[HSE06 hybrid DFT] Ti4CuZn(110) slab (P4/mmm, tetragonal), 6.2 Å film (remark: doubtful: it includes the strain energy of another functional's geometry): specific surface energy = 2.23 J m-2
[r2SCAN meta-GGA] Ba2CuO4(001) slab (I4/mmm, tetragonal), 19.1 Å film: work function Φ = 3.24 eV
[HSE06 hybrid DFT] Sr2ScSbO6 (I4/m, tetragonal): theoretical max. energy gap near E_F = 5.644 eV, theoretical gap between the highest occupied and lowest unoccupied levels = 5.644 eV
[DFT (PBEsol)] MgAuIn (P-62m, hexagonal), neutral V_Au center (next to 3 In and 6 Mg), 27-atom cell, from the pure elements: formation energy E_f = 1.54 eV
[HSE06 hybrid DFT] 1T-NbSe2 (P-3m1), Y substituting for Nb, 1 in 9: DOS within ~0.4 eV of E_F = 0.435 states/eV per atom
[TM] Hg4S2SeTe (I-42m, tetragonal), neutral V_Te center, 32-atom cell, from the pure elements (remark: doubtful: it includes the strain energy of another functional's geometry): formation energy E_f = 1.16 eV
[HSE06 hybrid DFT] Cd3SSeTe (P6_3mc, hexagonal): theoretical E_gap = 0.92 eV
[HSE06+D3(BJ)] RhTeCl (C2/m), sheet, 1 layer: electron affinity χ = 4.14 eV